Calculated properties

r²SCAN+rVV10 run on bare Ru(0001), Cl atom (bonded to 3 Ru of the surface) of reacted SiHCl3 (split into Cl2Si (on Ru), H (on Ru) and Cl (on Ru)), coverage 0.99 per nm² (remark: other products may be lower) finished: distance from Cl to the nearest surface Ru atom = 2.46 Å, maximum bond length r_max(Cl–Ru_surf) = 2.48 Å, vertical position with respect to the top non-H surface atom prior to adsorption = 1.9 Å
ωB97M-V//ωB97X-D3(BJ) run on the gas-phase silylation PtCl2(CO)2 + SiH2Cl2 → Pt(SiHCl2)Cl(CO)2 + HCl finished: transmission coefficient κ (Eckart tunneling, highest TS, 100 °C) = 1, transmission coefficient κ (Eckart tunneling, highest TS, 200 °C) = 1, transmission coefficient κ (Eckart tunneling, highest TS, 300 °C) = 1, transmission coefficient κ (Eckart tunneling, highest TS, 400 °C) = 1
HSE06 on r²SCAN geometries run on amorphous InGaZnO4, In atom (bonded to 6 O at 2.06 to 2.39 Å), defect-free, quenched sample 3 (remark: such values missed their lab check, which had only other elements; a learned potential made the glass) finished: ¹¹⁵In nuclear quadrupole coupling constant (C_Q) = -272 MHz
r²SCAN+rVV10 run on a-TiO2 (4.1 OH/nm²), reaction O-H* + Ti(NMe2)4 → O-Ti(NMe2)3* + HNMe2 (Ti(NMe2)4 = tetrakis(dimethylamido)titanium) at a full inhibitor layer of butanethiol (bound by BuSH + OH* → C4H9S* + H2O; 2.7 per nm²), less one molecule per cell,, surface cell area 1.46 nm² (remark: one patch of a glass that a learned potential made) finished: dTS(H–N), reacting atoms = 1.49 Å, dTS(Ti–O), reacting atoms = 3.31 Å, dTS(O–H), reacting atoms = 1.07 Å, dTS(Ti–N), reacting atoms = 2.00 Å